DFT-r2SCAN run on initially bare Ge(100), with buckled dimers (p(2×2)), then modified (added HCl: 4.7 per nm²), recoil ejection of Cl from the surface, kick along the outward normal to the Cl atom, which has 1 Cl-Ge bond to the surface and is outermost, 1.28 nm² cell at 0 K finished: pre-kick Cl-Ge surface-attachment bond length = 2.17 angstrom, net Bader charge of the kicked chlorine atom prior to recoil = -0.52 e